Formula  Symmetry  Case  Functional  Remark  Result
MgZr2Al  P4/mmm  -  r²SCAN  -  lowest zone-centre optic mode frequency (negative when imaginary) 157.3 1/cm; phonon-induced electrical resistivity parallel to the basal plane at 300 K 29.17 uOhm cm; phonon-limited resistivity along the c axis at 300 K 58.67 uOhm cm; total EPC strength λ 0.552; electron mean free path at 300 K 3.804 nm
Sc3GaAl2N6  P3m1  using the In3GaAl2N6 cell parameters  MACE-MPA-0 (machine-learned potential)  -  lowest zone-centre optic mode frequency (negative when imaginary) 64.36 1/cm
CsRbLa2O4  P-6m2  +1.5% biaxial strain in the (0001) plane  r²SCAN  -  lowest zone-centre optic mode frequency (negative when imaginary) 34.22 1/cm; mean clamped-ion dielectric constant 3.693; n∞ (orientational average) 1.922; optical anisotropy Δn (ne − no) -0.124
ordered HgS0.2Te0.8  Imm2  -  GGA-PBEsol  -  lowest zone-centre optic mode frequency (negative when imaginary) 18.28 1/cm; average lattice thermal conductivity at 300 K 0.789 W/(m K); average κL at 300 K (isotopically pure) 0.790 W/(m K)
HfNb5Pd2  Immm  +2% biaxial strain in the (100) plane, other dimensions held  r²SCAN  -  lowest zone-centre optic mode frequency (negative when imaginary) 54.37 1/cm
BaPdGa  P-6m2  -  GGA-PBEsol  -  lowest zone-centre optic mode frequency (negative when imaginary) 73.45 1/cm; phonon-induced electrical resistivity parallel to the basal plane at 300 K 31.84 uOhm cm; phonon-limited resistivity along the c axis at 300 K 51.37 uOhm cm; total EPC strength λ 0.623; electron mean free path at 300 K 4.589 nm
MgYLa2O  P4/mmm  -  GGA-PBEsol  -  lowest zone-centre optic mode frequency (negative when imaginary) 79.57 1/cm; phonon-induced electrical resistivity parallel to the basal plane at 300 K 32.06 uOhm cm; phonon-limited resistivity along the c axis at 300 K 34.07 uOhm cm; total EPC strength λ 0.528; electron mean free path at 300 K 4.125 nm
IrPd3In4  P4/mmm  -  MACE-MPA-0 (machine-learned potential)  doubtful: it relaxed to a cell whose proportions differ from the given one's by over 8%  lowest zone-centre optic mode frequency (negative when imaginary) 46.15 1/cm